{"compound": "film of YOF(01-12) (R-3m) on LiI(111) (Fm-3m), coincidence cell 2", "method": "r2SCAN+rVV10 with HSE06 band edges", "valence band offset Ev(YOF) − Ev(LiI) [eV]": -2.68, "conduction band offset Ec(YOF) − Ec(LiI) [eV]": -0.980}
{"compound": "Ibam Ba2ZnAs2(010) on P42/mnm SnO2(110)", "method": "r2SCAN+rVV10 with HSE06 band edges", "valence band offset Ev(Ba2ZnAs2) − Ev(SnO2) [eV]": 3.52, "conduction band offset Ec(Ba2ZnAs2) − Ec(SnO2) [eV]": 1.79}
{"compound": "P42/mnm MgH2(101) on P21 Te2O5(100), fit 3", "method": "r2SCAN+rVV10 with HSE06 band edges", "valence band offset Ev(MgH2) − Ev(Te2O5) [eV]": 0.868, "conduction band offset Ec(MgH2) − Ec(Te2O5) [eV]": 2.41}
{"compound": "film of HgI2(001) (P4_2/nmc) on RbCaF3(110) (Pm-3m), coincidence cell 3", "method": "r2SCAN+rVV10 with HSE06 band edges", "valence band offset Ev(HgI2) − Ev(RbCaF3) [eV]": 3.34, "conduction band offset Ec(HgI2) − Ec(RbCaF3) [eV]": -3.61}
{"compound": "film of BaZnOS(010) (Cmcm) on GaAs(100) (F-43m)", "method": "r2SCAN+rVV10 with HSE06 band edges", "valence band offset Ev(BaZnOS) − Ev(GaAs) [eV]": -1.91, "conduction band offset Ec(BaZnOS) − Ec(GaAs) [eV]": 0.163}
{"compound": "film of BaSiN2(010) (Cmce) on CuAlSe2(110) (I-42d)", "method": "r2SCAN+rVV10 with HSE06 band edges", "valence band offset Ev(BaSiN2) − Ev(CuAlSe2) [eV]": 1.27, "conduction band offset Ec(BaSiN2) − Ec(CuAlSe2) [eV]": 3.10}
{"compound": "film of CaNb2O4(010) (Pbcm) on TiS2(0001) (P-3m1)", "method": "r2SCAN+rVV10 with HSE06 band edges", "valence band offset Ev(CaNb2O4) − Ev(TiS2) [eV]": 0.165, "conduction band offset Ec(CaNb2O4) − Ec(TiS2) [eV]": 1.64}
{"compound": "Fd-3m Ge(111) on P2/c MgWO4(010)", "method": "r2SCAN+rVV10 with HSE06 band edges", "valence band offset Ev(Ge) − Ev(MgWO4) [eV]": 4.23, "conduction band offset Ec(Ge) − Ec(MgWO4) [eV]": 0.0840}
{"compound": "R-3m RbLaS2(10-14) on I-42d CuInSe2(110)", "method": "r2SCAN+rVV10 with HSE06 band edges", "valence band offset Ev(RbLaS2) − Ev(CuInSe2) [eV]": -0.798, "conduction band offset Ec(RbLaS2) − Ec(CuInSe2) [eV]": 1.89}
{"compound": "film of Xe(111) (Fm-3m) on BaMg2Bi2(0001) (P-3m1)", "method": "r2SCAN+rVV10 with HSE06 band edges", "valence band offset Ev(Xe) − Ev(BaMg2Bi2) [eV]": -4.66, "conduction band offset Ec(Xe) − Ec(BaMg2Bi2) [eV]": 1.74}
{"compound": "film of OsAl2(001) (I4/mmm) on KCl(100) (Fm-3m)", "method": "r2SCAN+rVV10 with HSE06 band edges", "valence band offset Ev(OsAl2) − Ev(KCl) [eV]": 4.97, "conduction band offset Ec(OsAl2) − Ec(KCl) [eV]": -0.588}
{"compound": "I-42d AgInSe2(101) on I-42d CuInSe2(103)", "method": "r2SCAN+rVV10 with HSE06 band edges", "valence band offset Ev(AgInSe2) − Ev(CuInSe2) [eV]": -0.178, "conduction band offset Ec(AgInSe2) − Ec(CuInSe2) [eV]": -0.0372}